Li2SbSe3 (space group C2/m) was studied in r²SCAN, where its nearest-neighbour bond length d(Li–Se) equals 2.63 Å and its nearest-neighbour bond length d(Sb–Se) equals 2.76 Å.

Within r²SCAN+rVV10, Li3Ba2MgBi4 (space group P-4m2) is found to have a nearest-neighbour bond length d(Li–Bi) of 2.77 Å, a nearest-neighbour bond length d(Mg–Bi) of 2.95 Å and a nearest-neighbour bond length d(Li–Ba) of 3.71 Å.

Within r²SCAN, KCoNp2S4 (space group Cmcm) is found to have a nearest-neighbour bond length d(Co–S) of 2.27 Å, a nearest-neighbour bond length d(Np–S) of 2.74 Å and a nearest-neighbour bond length d(K–S) of 3.15 Å.

Within r²SCAN, Mn4GeC2As (space group P-6m2) is found to have a nearest-neighbour bond length d(Mn–C) of 2.02 Å, a nearest-neighbour bond length d(Mn–As) of 2.53 Å and a nearest-neighbour bond length d(Mn–Ge) of 2.58 Å.